First-principles data

NiK3O2 (P42/mnm, No. 136) | r²SCAN | highest spin magnetic moment among all atomic sites: 0.849 μ_B
PbSrBaF6 (Imm2, No. 44) | GGA-PBEsol | volume: 17 Å³/atom
Pb2RbCsBr6 (P4/mmm, No. 123) | GGA-PBEsol | lowest optical-branch frequency at the BZ center (negative for an imaginary mode): -33.21 cm^-1
Sb4N6O (Pnnm, No. 58) | r²SCAN | Debye temperature from elastic constants: 281.8 K
Al3RhIr2Zr3 (P-62m, No. 189) | GGA-PBEsol | lowest optical-branch frequency at the BZ center (negative for an imaginary mode): 112.1 cm^-1
GaPdV (P63/mmc, No. 194) | GGA-PBEsol (remark: not the ground state; doubtful) | volume: 14 Å³/atom
AgCoY2O6 (R-3, No. 148) | PET-OMat-S (machine-learned potential) | lowest optical-branch frequency at the BZ center (negative for an imaginary mode): 140.3 cm^-1
CuFe2ScZr2 (I4mm, No. 107), +1.2% biaxial strain in the (110) plane | GGA-PBEsol | volume: 16 Å³/atom